β-Si3N4(0001) with 6.0 F and 6.0 NH per nm², recoil ejection of H from the surface, kick 25° from the outward normal at a random open azimuth to the H atom, which has 1 H-N bond to the surface and lies 0.45 Å below the highest atom, 1.50 nm² cell at 0 K, one trajectory after a recoil of 5.845 eV; r2SCAN molecular dynamics; greatest force pulling the H back 5.52 eV/Å; rise of the H at the greatest force 0.47 Å; angle of its flight from the normal (as the H comes clear) 34 degrees; kinetic energy of its lateral motion (as the H comes clear) 0.16 eV; kinetic energy of the slab (as the H comes clear) 0.19 eV; largest displacement in the slab (as the H comes clear) 0.16 Å